| Compound | Space group | Case | Functional | Result |
|---|---|---|---|---|
| MgBeS2 | Cm | - | r²SCAN | largest shear thickness coupling k2 1.8 %; largest clamped film e31f 0.31 C/m²; largest harvesting figure 1.4 GPa |
| La3AlCrS7 | P2_1 | for T = 300 K | r²SCAN | median free path (heat carriers) 31 nm; median speed (heat carriers) 2.5 km/s; median lifetime (heat carriers) 11 ps |
| FeAlTeO6 | P-31c | - | r²SCAN+U and HSE06 | electronic permittivity 4.29; ionic permittivity 11.1; refractive index 2.07; birefringence 0.018; reflectance below the gap 0.121; electronic polarisability 11.5 Å³ per formula unit |
| ThPdIn | P-62m | - | r²SCAN | mean on site force constant (Th) 104 N/m; mean on site force constant (Pd) 75 N/m; mean on site force constant (In) 106 N/m |
| Ca2BN2H | Pnma | - | r²SCAN | electronic permittivity 3.90; ionic permittivity 6.43; refractive index 1.98; birefringence 0.169; reflectance below the gap 0.107; electronic polarisability 9.77 Å³ per formula unit |
| BaAg2SiF8 | P2/m | - | r²SCAN | strongest infrared line 718 cm-1; strongest infrared line's intensity 754 km/mol; total infrared intensity 3347 km/mol; highest polar longitudinal frequency 783 cm-1 |
| KLiSi2O5 | P21 | - | r²SCAN | isochoric specific heat at 298 K 0.812 J/(g K) |
| TaSeO5 | P1 | - | r²SCAN | electronic permittivity 3.53; ionic permittivity 10.8; refractive index 1.88; birefringence 0.082; reflectance below the gap 0.093; electronic polarisability 11.8 Å³ per formula unit |